At the PET-OMat-S (machine-learned potential) level, rhombohedral Zr2Ti3Cr intermetallic (R-3m) shows an E_f of 0.1 eV per atom. At the LDA level, trigonal titanium tin zirconium sulfide (Ti2SnZrS8) (P3m1) (remark: doubtful: it includes the strain energy of another functional's geometry) shows an E_f of -1.2 eV per atom. According to LDA, triclinic calcium tin cadmium oxide (CaSnCd2O4) (P1) (remark: doubtful: it includes the strain energy of another functional's geometry) has an E_f of -1.8 eV per atom. At the r2SCAN level, cubic cesium potassium rhenium bromide (CsKReBr6) (F-43m) (remark: not the ground state) shows an E_f of -1.3 eV per atom. According to vdW-DF-cx, monoclinic silver copper oxide (AgCu7O4) (C2/m) (remark: doubtful: it includes the strain energy of another functional's geometry) has an E_f of -0.3 eV per atom. According to r2SCAN+D3(BJ), trigonal SnPd2Te3Se3 (P3m1) (remark: doubtful: it includes the strain energy of another functional's geometry) has an E_f of -0.3 eV per atom. According to LDA, tetragonal barium zirconium nitride (BaZrN2) (I-42d) (remark: doubtful: it includes the strain energy of another functional's geometry) has an E_f of -1.5 eV per atom. According to HSE06, ZrTaAg8 (C2/m) has an E_f of 0.1 eV per atom. According to r2SCAN+rVV10, WMoTe4 (Amm2) has an E_f of -0.2 eV per atom. According to HSE06, tetragonal La2SnN2Se2 (I4/mmm) has an E_f of -1.3 eV per atom. At the LDA level, Zn2Sc3AlO8 (R-3m) (remark: doubtful: it includes the strain energy of another functional's geometry) shows an E_f of -3.1 eV per atom. At the PBEsol level, cubic TiWMn4 intermetallic (F-43m) shows an E_f of -0.2 eV per atom. According to r2SCAN, cubic CoAgAl2 intermetallic (Fm-3m) has an E_f of -0.1 eV per atom. At the r2SCAN+rVV10 level, tetragonal gold aluminum oxide (AuAlO2) (I-42d) shows an E_f of -1.8 eV per atom. At the r2SCAN level, monoclinic strontium tungsten oxide (Sr3WO6) (C2/m) shows an E_f of -3.0 eV per atom. At the BEEF-vdW level, trigonal WPtS3Te (P3m1) shows an E_f of -0.3 eV per atom.